Compound & Case & Theory & Remark & Conduction band minimum below the vacuum level [eV] \\
\hline
In$_{3}$GaSe$_{3}$S & 2D slab, -2.4% equibiaxial in-plane strain & HSE06@PBE & doubtful & 3.81 \\
Bi2Te2Se & sheet, +2% biaxial strain in its plane & HSE06@PBE & doubtful & 4.98 \\
tungsten(IV) sulfide (WS$_{2}$) & 2D slab & DFT-PBE & - & 3.89 \\
BiGaSe$_{2}$Te & 2D slab & HSE06@PBE & doubtful & 5.15 \\
VSeTe & 2D slab, +1% equibiaxial in-plane strain & AM05 & - & 5.07 \\
GeAs$_{2}$STe$_{3}$ & 2D slab & DFT-r2SCAN & doubtful & 4.74 \\
molybdic anhydride (MoO$_{3}$) & 2D slab, +2% equibiaxial in-plane strain & TPSS & - & 6.63 \\
SnGeSb4Se8 & sheet & DFT-HSE06 & doubtful: the step to a band edge, which was taken from another method's bands, may not hold here & 5.33 \\
ZrSSe & 2D slab & r²SCAN+rVV10 & doubtful & 5.23 \\
TiSnF8 & sheet, +1% biaxial strain in its plane & optB86b-vdW & - & 6.93 \\
PbCdBr$_{4}$ & 2D slab & WC & - & 3.73 \\
CrPCl & sheet & HSEsol & doubtful & 5.32 \\
tin(II) oxide (SnO) & 2D slab, uniaxial strain of +4% in the sheet plane, transverse to the shortest primitive vector, no Poisson relaxation & DFT-PBEsol & - & 3.00 \\
Ga6Te3SeS2 & sheet & HSE06@PBE & doubtful & 3.68 \\
dicesium oxide (Cs$_{2}$O) & 2D slab & DFT-r2SCAN & - & 0.77 \\
copper monobromide (CuBr) & 2D slab & DFT-r2SCAN & - & 3.43 \\